First-principles data

Q: What does r2SCAN give for AlSc2N3 (P2_1/m)?
A: The bulk modulus B0 is 224 GPa.

Q: What does HSE06+D3(BJ) give for Hf3SSe4Te (P3m1)?
A: The bulk modulus B0 is 41 GPa.

Task: estimate the HSE06 result for TiCrSi3C5 (P3m1).
Answer: bulk modulus B0 206 GPa

Q: What does PET-OMAD-S (machine-learned potential) give for Zn2In2MgSr (P-3m1)?
A: The bulk modulus B0 is 42 GPa.

Task: estimate the MACE-MPA-0 (machine-learned potential) result for VMo2Ti (F-43m).
Answer: bulk modulus B0 192 GPa

Q: What does PBEsol give for NbTl2FrSeS3 (Cm)?
A: The bulk modulus B0 is 13 GPa.

Q: What does PBEsol give for CdZn2MgTe4 (Pm)?
A: The bulk modulus B0 is 43 GPa.

Task: estimate the PBEsol result for TaHf3C (Pm-3m).
Answer: bulk modulus B0 168 GPa

Task: estimate the PET-OMat-S (machine-learned potential) result for LuZn2In (Fm-3m).
Answer: bulk modulus B0 67 GPa

Q: What does PET-MAD-S 1.6 (machine-learned potential) give for Ag2RbFrTe2 (P-3m1)?
A: The bulk modulus B0 is 23 GPa.

Task: estimate the PBEsol result for NiPt3Al8 (Pm-3m).
Answer: bulk modulus B0 134 GPa

Task: estimate the PBEsol result for CsRbCd2P2 (P4mm).
Answer: bulk modulus B0 24 GPa

Task: estimate the PBEsol result for KHgInBr6 (P312).
Answer: bulk modulus B0 13 GPa

Task: estimate the PBEsol result for CuRh3Al4 (Pmmm).
Answer: bulk modulus B0 189 GPa

Task: estimate the PBEsol result for ZrMg6O8 (Fm-3m).
Answer: bulk modulus B0 132 GPa

Task: estimate the r2SCAN result for CdGePAs (I2_12_12_1).
Answer: bulk modulus B0 68 GPa

Q: What does PET-OMat-S (machine-learned potential) give for Sn3PbSe2S2 (Cmmm)?
A: The bulk modulus B0 is 47 GPa.

Q: What does PET-OMat-S (machine-learned potential) give for hR24-WB3 (R-3m)?
A: The bulk modulus B0 is 298 GPa.

Q: What does PBEsol+U give for Cu2LuLaO2Te2 (P4mm)?
A: The bulk modulus B0 is 79 GPa.

Task: estimate the PET-MAD-S 1.6 (machine-learned potential) result for Ba2F5 (Ibam).
Answer: bulk modulus B0 56 GPa

Q: What does rVV10 give for SnPb2I6 (R-3m)?
A: The bulk modulus B0 is 17 GPa.

Task: estimate the PBEsol result for Zn3CdS2Se2 (P3m1).
Answer: bulk modulus B0 66 GPa

Q: What does PBEsol give for PtPd2In (P4/mmm)?
A: The bulk modulus B0 is 191 GPa.

Q: What does HSE06 give for GaInSr (P3m1) (remark: doubtful: it relaxed to a cell whose proportions differ from the given one's by over 8%)?
A: The bulk modulus B0 is 38 GPa.